Calculated properties

Crystal & Space group & System & Functional & Remark & Hydrostatic strain-induced shift in formation energy for charge state q = +1 at ΔV/V = -1.5%, with E$_F$ at the valence band maximum [meV] & Hydrostatic strain-induced shift in formation energy for charge state q = +1 at ΔV/V = +1.5%, with E$_F$ at the valence band maximum [meV] & Change in defect formation energy at -2% biaxial strain in the (001) plane for charge state +1, with the Fermi level at the VBM [meV] & Change in defect formation energy at +2% biaxial strain in the (001) plane for charge state +1, with the Fermi level at the VBM [meV] & Formation energy change ΔE$_{form}$ at the VBM for defect charge +1 (uniaxial stress ∥ [100], -1% strain) [meV] & Formation energy change ΔE$_{form}$ at the VBM for defect charge +1 (uniaxial stress ∥ [100], +1% strain) [meV] \\
\hline
monoclinic Ga1 In1 O4 Zn1 & P2/m, no. 10 & mercury atom occupying a gallium lattice site, ordered cation distribution, stable (not metastable) configuration for each charge state & HSE06 hybrid DFT & not checked against measurements & 185 & -180 & 261 & -197 & 45 & -48 \\